the aqueous equilibrium [MoO4]²⁻ + C6H6O3 ⇌ [MoO3(C6H5O3)(OH)]²⁻, ligand, in any protonation state: maltolate; DLPNO-CCSD(T)/CBS//B3LYP-D4 plus ωB97M-V/SMD solvation with no outer waters (remark: not checked against measurements, and ωB97M-V/SMD's mean absolute error on binding constants is 9.3 log units); logarithmic equilibrium constant log K at 25 °C -3.8
formation of [Ti(C2H8O7P2)(OH)2(H2O)2]²⁺ from [TiO(H2O)5]²⁺ and C2H8O7P2 with release of 2 H2O in aqueous solution, ligand, in any protonation state: 1-hydroxyethane-1,1-diphosphonate; ωB97M-V/SMD//B3LYP-D4 with 12 explicit outer waters (remark: not checked against measurements, and ωB97M-V/SMD's mean absolute error on binding constants is 2.5 log units; a species often fell apart among outer waters); logarithmic equilibrium constant log K at 25 °C 5.6; standard Gibbs free energy change for the reaction at 25 °C -31.8 kJ/mol